DFT results

crystal, space group, system, theory, remark, result
IrCoZr3, C2/m, -, DFT-r2SCAN, -, Ir-site Vzz 19.5 ×10²¹ V/m²; η of the EFG at Ir 0.33
NiWP2, P63/mmc, n-type conduction, r²SCAN + spin-orbit coupling, "The undoped crystal's own electrons and holes change the coefficient by 10 μV/K or more up to 10²¹ per cm³ at 300 K, up to 10²¹ at 600 K and up to 10²¹ at 900 K, and the second set's often at heavier doping and lower temperature too. Those values hang on the overlap, and on giving electrons and holes the same relaxation time. r2SCAN can close a real gap. HSE06 gives these bands no gap", "S (900 K, doping 1e+18 cm⁻³) -7 μV/K"
Ti0.7Ga0.3O1.85/4H-SiC, -, -, DFT-r2SCAN, a learned potential made the glass, insulator density 3.751 g cm⁻³; gate dielectric optical permittivity ε_opt 4.312
Ga2Ru2LaC, P4/mmm, -, DFT-r2SCAN, -, CIELAB chroma C* 5
In0.3125Al0.6875N/GaN interface (substrate: In0.3125Al0.6875N(10−10)), -, -, HSE06 + spin-orbit coupling, this method failed a lab check: barrier for holes, valence band offset Ev(first layer) − Ev(second layer) -0.274 eV
Co2Mg2Ge, P4/mbm, -, DFT-r2SCAN, -, single-crystal elastic constant C66 29.2 GPa
IrYSb, Pnma, -, DFT-r2SCAN, -, η of the EFG at Y 0.13; Ir-site Vzz 10.4 ×10²¹ V/m²; η of the EFG at Ir 0.31; magnitude of the Ir quadrupole coupling constant 205 MHz; max. NQR freq. (Ir) 104 MHz
Sb (0001)–ThO2 (111) (fluorite structure) interface, -, -, r²SCAN+rVV10, this method failed a lab check: a work of adhesion's change between two substrates, contact angle (CA) 92 degrees